compound  case  functional  remark  result
the aqueous reaction H6F2O4Si4 (SMILES F[Si]1(F)O[SiH2]O[SiH2]O[SiH2]O1) + H3PO4 → SiF2(OP(O)(OH)2)(OSiH2OSiH2OSiH2OH)  undissociated molecules at 1 mol/L in pure water, no explicit solvent  DLPNO-CCSD(T)/CBS//B3LYP-D4 plus ωB97M-V/SMD solvation  checked against only a few measurements  Gibbs energy of reaction at 25 °C 40.0 kJ/mol
reaction SiF<sub>3</sub>(SiF<sub>3</sub>) + H<sub>2</sub>O → SiHF<sub>3</sub> + SiF<sub>3</sub>(OH) in aqueous solution  undissociated molecules at 1 mol/L in pure water, no explicit solvent  r²SCAN-D4/SMD//B3LYP-D4  checked against only a few measurements  Gibbs energy of reaction at 25 °C -151.1 kJ/mol
reaction SiF<sub>3</sub>(SiF<sub>3</sub>) + H<sub>2</sub>O<sub>2</sub> → SiF<sub>3</sub>(OSiF<sub>3</sub>) + H<sub>2</sub>O in aqueous solution  undissociated molecules at 1 mol/L in pure water, no explicit solvent  PBE0-D3(BJ)/SMD//B3LYP-D4  checked against only a few measurements  Gibbs energy of reaction at 25 °C -561.0 kJ/mol
reaction HF + Si(OH)<sub>3</sub>(SiH<sub>2</sub>F) → SiH<sub>3</sub>F + SiF(OH)<sub>3</sub> in aqueous solution  undissociated molecules at 1 mol/L in pure water, no explicit solvent  ωB97M-V/C-PCM//B3LYP-D4  checked against only a few measurements  Gibbs energy of reaction at 25 °C -172.9 kJ/mol
the aqueous reaction Si(NH2)3(NHSi(OH)3) + H2O → Si(NH2)4 + Si(OH)4  undissociated molecules at 1 mol/L in pure water, no explicit solvent  PBE0-D3(BJ)/SMD//B3LYP-D4  checked against only a few measurements  Gibbs energy of reaction at 25 °C -25.2 kJ/mol
reaction HCl + Zr(OH)(OSiH<sub>3</sub>)<sub>3</sub> → SiH<sub>3</sub>(OH) + ZrCl(OH)(OSiH<sub>3</sub>)<sub>2</sub> in aqueous solution  undissociated molecules at 1 mol/L in pure water, no explicit solvent  ωB97M-V/C-PCM//B3LYP-D4  checked against only a few measurements  Gibbs energy of reaction at 25 °C -16.3 kJ/mol
aqueous HF + TiF<sub>3</sub>(OSi(OH)<sub>3</sub>) reaction that gives Si(OH)<sub>4</sub> + TiF<sub>4</sub>  undissociated molecules at 1 mol/L in pure water, no explicit solvent  ωB97M-V/SMD//B3LYP-D4  checked against only a few measurements; the continuum hydrates HF too weakly  Gibbs energy of reaction at 25 °C -27.1 kJ/mol; electronic energy of reaction -17.3 kJ/mol
the aqueous reaction H2O2 + Zr(OH)(OSiH3)3 → Zr(OH)(OOH)(OSiH3)2 + SiH3(OH)  undissociated molecules at 1 mol/L in pure water, no explicit solvent  ωB97M-V/SMD//B3LYP-D4  checked against only a few measurements  Gibbs energy of reaction at 25 °C 13.3 kJ/mol; electronic energy of reaction 10.5 kJ/mol
reaction Br<sub>2</sub> + Cd(OH)(SH)(H<sub>2</sub>O)<sub>2</sub> → SHBr + CdBr(OH)(H<sub>2</sub>O)<sub>2</sub> in aqueous solution  undissociated molecules at 1 mol/L in pure water, no explicit solvent  ωB97M-V/C-PCM//B3LYP-D4  checked against only a few measurements  Gibbs energy of reaction at 25 °C -92.8 kJ/mol
the aqueous reaction HF + GeF(OH)(GeH3)2 → GeH4 + GeF2(OH)(GeH3)  undissociated molecules at 1 mol/L in pure water, no explicit solvent  PBE0-D3(BJ)/SMD//B3LYP-D4  checked against only a few measurements; the continuum hydrates HF too weakly  Gibbs energy of reaction at 25 °C -39.0 kJ/mol
reaction H<sub>3</sub>PO<sub>4</sub> + Hf(OH)<sub>3</sub>(OHfF<sub>3</sub>) → P(O)(OH)<sub>2</sub>(OHfF<sub>3</sub>) + Hf(OH)<sub>4</sub> in aqueous solution  undissociated molecules at 1 mol/L in pure water, no explicit solvent  r²SCAN-D4/SMD//B3LYP-D4  checked against only a few measurements  Gibbs energy of reaction at 25 °C 4.7 kJ/mol
formation of H₂O and Zn(OH)(OSH)(H₂O)₂ from H₂O₂ and Zn(OH)(SH)(H₂O)₂ in aqueous solution  undissociated molecules at 1 mol/L in pure water, no explicit solvent  ωB97M-V/C-PCM//B3LYP-D4  checked against only a few measurements  Gibbs energy of reaction at 25 °C -150.2 kJ/mol